Calculated properties

formula; symmetry; case; method; remark; result
LuAlC; P21/m, no. 11; -; SG4; -; DOS near E_F (about ±0.4 eV) 0.140 states/eV per atom
Hf2VS4Te2; -; P_{S} (next to 1 Hf and 2 V) in a sheet, on 1 of 12 sublattice sites; r2SCAN meta-GGA; -; electron work function 5.67 eV
Ga3Al3As2Sb4; Pmm2, no. 25; Ga_{Sb}^{0} (site 1 of 3), calculated in a cell of 24 atoms; r2SCAN meta-GGA; -; "average displacement of first-nearest-neighbor atoms away from the defect site -0.121 Å; maximum host-atom displacement Δr_max 0.160 Å"
YbSn3; -; thin (111)-oriented layer, roughly 11 Å in thickness, outermost Sn sites occupied by Pb; DFT (PBEsol); doubtful; DOS near E_F (about ±0.2 eV) 0.449 states/eV per atom
HfZrMo2Si2; Pmn21; -; SevenNet-l3i5 (machine-learned potential); -; atomic volume 16.8 A^3/atom
Pb2ZrTiO6; Pmm2; F substituting for O (next to 2 Ti), 8.33% F; DFT (PBEsol); -; "total magnetic moment per cell 0.957 Bohr magnetons; largest single-site spin moment (m_max) 0.485 Bohr magnetons"
FeCo3Al4; P4/mmm, no. 123; Ir_{Co} (site 2 of 2), on 1 of 12 sublattice sites; DFT (PBEsol); doubtful; total magnetic moment per cell 1.377 Bohr magnetons
Fe4Co2PtNi; P4/mmm, no. 123; Fe_{Co}^{0}, calculated in a cell of 32 atoms; DFT (PBEsol); -; "DOS near E_F (about ±0.4 eV) 1.174 states/eV per atom; spin polarization ratio near the Fermi energy -24.27 %; total magnetic moment per cell 58.47 Bohr magnetons; largest single-site spin moment (m_max) 2.636 Bohr magnetons"
La2PtSn2; C2/m; (010) surface, 9.3 Å film; rev-vdW-DF2; -; DOS near E_F (about ±0.2 eV) 0.908 states/eV per atom
VOF2; Imm2, no. 44; 2D slab, 2-layer-thick film; BEEF-vdW; -; valence band maximum below the vacuum level 7.17 eV
VNi; P4/nmm, no. 129; Ag_{Ni}, on 1 of 16 sublattice sites; r2SCAN meta-GGA; -; substitution energy E_sub 1.66 eV
SrPdNiAl5; Imm2, no. 44; -; r2SCAN meta-GGA; -; DOS near E_F (about ±0.2 eV) 0.310 states/eV per atom